Calculated properties

* indium zinc oxide (amorphous, 1 In per 5 Zn), O atom (bonded to 4 Zn; 2.27 Å from the defect) at an O vacancy (charge +2; the missing O was bonded to 4 Zn; nearest metals Zn at 2.2 Å, Zn at 2.2 Å, Zn at 2.3 Å, Zn at 2.6 Å and In at 2.9 Å): r2SCAN (remark: such values missed their lab check; a learned potential made the glass; the sign means little, as η is near 1) quadrupole coupling C_Q of ¹⁷O -1.48 MHz, field-gradient asymmetry η 0.95
* initially bare Si0.5Ge0.5(100), with buckled dimers (p(2×2)), after adsorbing 3.3 Cl per nm², reaction HCl(g) → Cl(surface) + 1/2 H2(g), 1.23 nm² cell: rev-vdW-DF2//r2SCAN+rVV10 (remark: r2SCAN+rVV10 missed its lab check on metals; one random arrangement of the alloy) mean reaction energy (from zero up to this coverage) -1.52 eV
* hydroxylated HfO₂(1̄11) of the monoclinic phase, with 2.3 terminal and 2.3 bridging OH groups per nm², reaction O-H* + O-SiCl3* → (O)2SiCl2* + HCl (later ligand exchange; following O-H* + SiCl4 → O-SiCl3* + HCl; the grafted Si is bonded to two O of the surface), cell area 1.31 nm²: r2SCAN+rVV10 (remark: this method missed its lab check on barriers; other bonds change too; the forward barrier counts from a state in which a bond has already changed; the saddle may be that of another motion) activation barrier (from an intermediate) 1.29 eV, reverse barrier (from an intermediate) 0.52 eV
* Cu on the Si site at the (114)[11̄0] symmetric tilt grain boundary in C11b WSi₂, one impurity atom per 0.82 nm²: r2SCAN (remark: not checked against measurements) segregation energy from a substitutional site in bulk WSi2 (negative if bound) (most stable site) -0.94 eV
* gaseous SiF2(NiPr2), name: (diisopropylamido)difluorosilicon: binary-encounter-Bethe (BEB) theory on Hartree-Fock orbitals with an ωB97M-V threshold (remark: this method missed its lab check) peak total electron-impact ionization cross section 21.2 Å²
* amorphous Si₂N₂O with NH₂, OH and NH at 1.7, 3.4 and 3.4 per nm² respectively, recoil ejection of Si(NH2) from the surface, kick along the outward surface normal applied to Si(NH₂) as a unit, 2 Si-O and 1 Si-N surface bonds, Si 2.33 Å beneath the topmost atom, 1.18 nm² supercell, T = 0 K: r2SCAN (remark: not checked against measurements; a learned potential made the glass) frozen-atom removal energy (to take neutral Si(NH2) far away with every atom frozen) 14.38 eV
* Ru(dmbd)(CO)3 adsorbed on Ru(10-15) precovered with 5.9 O per nm², 1.69 nm² cell, dmbd: 2,3-dimethylbutadiene: rev-vdW-DF2 (remark: the search may have missed a lower arrangement of the layer) shortest bond from adsorbate Ru to surface Ru 2.80 Å, shortest bond from adsorbate C to surface Ru 1.97 Å, shortest bond from adsorbate O to surface Ru 2.19 Å, longest Ru-C bond length within the adsorbate 2.30 Å, longest C-C bond length within the adsorbate 1.50 Å, longest C-O bond length within the adsorbate 1.31 Å
* CH₃CH(CH₃)CH₃ on Al-terminated ZrAl₃(110) with the ZrAl₃-type (D0₂₃) structure: rev-vdW-DF2 (remark: this method missed its lab check) adsorption energy (negative if bound) -0.36 eV, formation energy (against CH4(g) and H2(g)) 1.54 eV
* reaction Ni(tmeda)Cl2* → Ni(tmeda)Cl* + Cl* on Ni/Si-terminated NiSi(111) precovered with 5.2 CH3 per nm², 1.54 nm² cell, tmeda: tetramethylethylenediamine: r2SCAN+rVV10//rev-vdW-DF2 (remark: the same calculation in rev-vdW-DF2 missed its lab check on clean surfaces' barriers; DFT didn't follow the whole path; may be bound too weakly, as this method favours another spin) activation barrier from the adsorbed reactant 0.73 eV, energy of the transition state relative to the gas-phase reactant 0.64 eV
* hydroxylated α-cristobalite SiO₂(101) (single silanols, 4.9 OH/nm²), Si atom (in C6H18ClSb2Si2; bonded to 3 C and Sb; one of 2 alike) of the adsorbed product of the step O-SbCl2* + Sb(SiMe3)3 → O-SbCl(Sb(SiMe3)2)* + SiMe3Cl (earlier: SbCl3 binds at O-H and loses Cl as HCl), areal coverage of 0.61 per square nanometer: HSE06 ΔSCF on r2SCAN+rVV10 geometries (remark: its lab check passed, but had no case like this; the product may have lower forms; less sure, as electrons probably drifted into a level that the hole pulls down) core-level Si 2p3/2 binding energy (from the vacuum level of the adsorbate-free surface, calibrated to one measured line) 105.48 eV, core-level Si 2p3/2 binding-energy shift (relative to the substrate's own line) -3.21 eV
* gas-phase reaction CpMo(CO)2(CH2CHCH2) + Al(CH₃)₂Cl → CpMo(CO)2Cl + Al(CH₂CHCH₂)(CH₃)₂: PBE0-D3(BJ)//ωB97X-D3(BJ) (remark: not checked against measurements) reaction enthalpy at 298 K 178.8 kJ/mol
* amorphous In-Ga oxide (In:Ga = 2:1), O atom (bonded to 2 In and 2 Ga at 1.92 to 2.17 Å), defect-free, quenched sample 4: r2SCAN with semicore states (remark: such values missed their lab check; a learned potential made the glass) quadrupole coupling C_Q of ¹⁷O -2.44 MHz
* zincblende InP (No. 216), O–N complex (OP–NP), charge 0, spin 1/2, about Cs symmetry, nucleus: In with 1 N at 2.25 Å and 2 P at 2.63 Å, with the most spin: PBEsol on HSE06 geometries (remark: the isotropic part lacks core polarization) isotropic ¹¹⁵In hyperfine coupling a 2530 MHz, axial ¹¹⁵In hyperfine coupling b (A∥ = a + 2b) 62.9 MHz
* [RuO₃(C₂H₅NO₂)(H₂O)] in water, trigonal bipyramidal, triplet, ligand bound by 1 amine N, protonated at carboxyl O; ligand, in any protonation state: glycinate: ωB97M-V/SMD//B3LYP-D4 with no outer waters HOMO energy -9.540 eV, LUMO energy (may be a diffuse state) -0.958 eV, continuum solvation energy -138.8 kJ/mol, dipole moment 4.79 D
* antipolar orthorhombic HfO₂ (Pbca) with 6.25% of the cations replaced by Gd and 3.12% of the anions by F, cell and ions relaxed to zero stress, single Hf₃₀Gd₂O₆₂F₂ SQS cell: r2SCAN (remark: not checked against measurements) energy relative to the polar Pca21 phase -11.9 meV per formula unit
* free monolayer of h-BN, one impact of a neutral 35 eV Ar atom, incident along the normal, aimed at a point 0.1 Å from the middle of the widest gap between the top atoms, on a line that passes 1.35 Å from N at the top and 1.38 Å from B at the top, slab at 0 K, depths below the host's highest atom, negative above it: r2SCAN molecular dynamics (remark: one trajectory, not a mean) distance from the projectile to its nearest atom (at 66.9 fs) 2.81 Å, distance from the projectile to its nearest atom (at 92.5 fs) 2.83 Å, distance from the projectile to its nearest atom (at 114.2 fs) 3.33 Å